First-principles data

Ga4TeSeS2, 2D form, uniaxial Δa/a0 = +1.5%, with a the shortest lattice vector | HSE06+D3(BJ) (remark: doubtful) | ionization energy 6.20 eV
cubic CuVO3 in Im-3, (111)-plane biaxial strain: +1.6% | PBEsol | density of states within about 0.4 eV of the Fermi energy 0.564 states/eV per atom | E_strained − E_unstrained 4.539 meV atom⁻¹ | mean in-plane normal stress in the tension-positive convention 5.165 GPa
tetragonal CaTiO3 | WC (remark: doubtful) | mh* (harmonic average over directions) 1.857 m_e
tetragonal Mg3CdN2O in P4/mmm | CHGNet 0.3.0 (machine-learned potential) | lowest zone-centre optic mode frequency (negative when imaginary) -54.90 cm^-1